| formula | system | method | remark | enthalpy at 298 K relative to the separated reactants [kJ/mol] |
|---|---|---|---|---|
| product complex (PC) for the ligand exchange RuH(O)F3(g) + SiH4(g) → RuH2(O)F2(g) + SiH3F(g) | singlet | PW6B95-D3(BJ)//ωB97X-D3(BJ) | not checked against measurements; a species has a lower, rearranged form | -178.8 |
| prereaction complex for the insertion Ta(CH3)3Cl2(g) + GeH2(g) → Ta(GeH2Cl)(CH3)3Cl(g) | singlet | PBE0-D3(BJ)//ωB97X-D3(BJ) | not checked against measurements | -119.0 |
| the reactant complex of the gas-phase ligand exchange GaF3 + SiCl(CH3)3 → GaClF2 + SiF(CH3)3 | singlet | r²SCAN-D4//ωB97X-D3(BJ) | not checked against measurements | -86.0 |
| product complex of the gas-phase protolysis Rh(EtCp)(CO)2 + CH3CH2OH → Rh(CH3CH2O)(CO)2 + EtCpH | singlet; EtCpH: 1-ethylcyclopentadiene | r²SCAN-D4//ωB97X-D3(BJ) | not checked against measurements | 52.7 |
| product complex of the gas-phase ligand exchange ScCp2Cl + GeH4 → ScHCp2 + GeH3Cl | singlet | ωB97M-V//ωB97X-D3(BJ) | not checked against measurements | 91.6 |
| product complex of the gas-phase abstraction Rh(Me-amd)(CO)2 + O → Rh(CH3NC(CH3)NCH2)(CO)2 + OH | triplet; Me-amd: N,N'-dimethylacetamidinate | PBE0-D3(BJ)//ωB97X-D3(BJ) | not checked against measurements | -172.3 |
| intermediate in the gas-phase ligand-exchange reaction ScBr3 + BCl3 → ScBr2Cl + BBrCl2 | singlet, with both the old and the new bonds | PBE0-D3(BJ)//ωB97X-D3(BJ) | not checked against measurements | -55.9 |
| an intermediate of the gas-phase ligand exchange Hf(N(CH3)2)4 + BCl3 → Hf(N(CH3)2)3Cl + BCl2N(CH3)2 | singlet, with both the old and the new bonds | r²SCAN-D4//ωB97X-D3(BJ) | not checked against measurements | -185.1 |
| the product complex of the gas-phase ligand exchange RuF5 + Al(C2H5)3 → Ru(C2H5)F4 + Al(C2H5)2F | quartet | r²SCAN-D4//ωB97X-D3(BJ) (ωB97X-V for some structures) | not checked against measurements | -470.3 |
| intermediate of the gas-phase ligand exchange Sc(N(CH3)2)3 + Al(CH3)3 → Sc(N(CH3)2)2(CH3) + Al(N(CH3)2)(CH3)2 | singlet, with both the old and the new bonds | PBE0-D3(BJ)//ωB97X-D3(BJ) | not checked against measurements | -194.1 |
| product complex (PC) for the ligand exchange Ta(CH3)2Br3(g) + Al(CH3)3(g) → Ta(CH3)3Br2(g) + Al(CH3)2Br(g) | singlet | ωB97M-V//ωB97X-D3(BJ) | not checked against measurements | -76.6 |
| reactant complex of the gas-phase protolysis Ti(N(CH3)2)4 + CH3CH(CH3)OH → Ti(CH3CH(CH3)O)(N(CH3)2)3 + HN(CH3)2 | singlet | PW6B95-D3(BJ)//ωB97X-D3(BJ) | not checked against measurements | -28.7 |